Calculations on a (100) slab of neighborite (MgNaF3) (thickness t = 8.2 Å) with PBE yield an electron affinity of 1.9 eV. Calculations on Pb substituting for Ag in ScAgSn (space group P-62m) (16.7% Pb) with LDA yield a density of states within about 0.4 eV of the Fermi level of 0.583 states/eV per atom. Calculations on BiS2(001) surface (space group C2/m, no. 12) (thickness t = 4.4 Å) with PBE yield a surface energy of 0.1 J/m2. In experiments on Fe0.5Ni0.5 (alloy, Fm-3m), the saturation moment per atom is 1.56 μB (single crystal, 300 K, disordered, volume magnetization). With PBE, we obtain for FeNi (space group R-3m, no. 166) a magnetic moment of 1.6 μB/atom. With PBE+D3(BJ), we obtain for Sn2CdMgO6 (space group R3, no. 146) (remark: doubtful: it includes the strain energy of another functional's geometry) an energy of mixing from MgSnO3 and CdSnO3 in the R32 structure of 0.024 meV/atom. With PBE, we obtain for 3C-SiC(110) surface (space group F-43m, no. 216) (d_slab = 7.7 Å, hydrogen termination) an electron affinity of 2.8 eV. With PBE+D3(BJ), we obtain for a neutral indium antisite on the gallium site (In_Ga) in GaInO3 (space group R3c, no. 161) (40 atoms per supercell, pure elements as reference) (remark: doubtful: it includes the strain energy of another functional's geometry) a formation energy of 0.6 eV. With PBEsol, we obtain for InGaAl2N4 (space group P4mm) a density of states within about 0.4 eV of the Fermi level of 0.043 states/eV per atom.